Formula, System, Method, Remark, "Arrhenius activation energy Ea,des for desorption of the intact molecule, T = 250 °C [eV]", log10(k_des/s⁻¹) for molecular desorption at 150 °C, log10(k_des/s⁻¹) for molecular desorption at 250 °C, log10(k_des/s⁻¹) for molecular desorption at 350 °C
amorphous SiO₂ surface bearing 4.1 OH groups per nm², "tetrakis(tert-butoxo)hafnium adsorbed on a full inhibitor layer of bis(dimethylamino)dimethylsilane (bound by SiMe2(NMe2)2 + H* → SiC4H12N* + C2H7N; 2.1 per nm²), 1.45 nm² supercell", transition-state theory on ωB97M-V//r2SCAN+rVV10, not checked against measurements; crowded by its periodic images; one patch of a glass that a learned potential made; the slab has a lower form; with estimated vibrations, 0.96, 9.3, 11.6, 13.0